Computed values

Compound; Symmetry; System; Functional; Result
As1 La1 Ru2 Si1; I4mm, no. 107; +1% biaxial strain parallel to (001), zero out-of-plane strain; LDA+SOC; computed band-gap energy 0.0 eV
Li3 Na1 S4 Ti1; P4̄3m, no. 215; -; PET-MAD-S 1.6 (machine-learned potential); "modulus of rigidity (Hill average) 12.25 GPa; Hill-averaged Young's modulus 31.46 GPa; elastic stiffness constant C11 49.31 GPa; elastic stiffness constant C12 11.78 GPa; elastic stiffness constant C44 9.15 GPa; Hill-averaged Poisson ratio 0.284"